crystal; case; theory; remark; lowest removal energy found among the sites, with any ligands supplied by the surface [eV]
F/Si(111), coverage 1.3 F nm⁻², adsorbed on the clean 2×2 adatom/rest-atom reconstruction; removal of one surface atom as SiF(g), 1.53 nm² cell; r2SCAN+rVV10; "not checked against measurements; an upper bound"; 4.45